Calculated properties

r2SCAN+rVV10 predicts that a Mn atom (in C7H9Mn; bonded to 5 C, and to Si of the surface) of the adsorbed product of the step Si-H* + Mn(EtCp)2 → Si-Mn(EtCp)* + EtCpH on Si(100)-(2×1):H with H–Si–Si–H dimers (surface coverage 0.85 nm⁻²) (remark: the product may have lower forms) has a shortest Mn–C bond length of 2.29 Å, a longest Mn–C bond length of 2.35 Å, a d(Mn–Si_surf) of 2.45 Å and a Δz above the uppermost heavy atom of the adsorbate-free surface of 2.3 Å.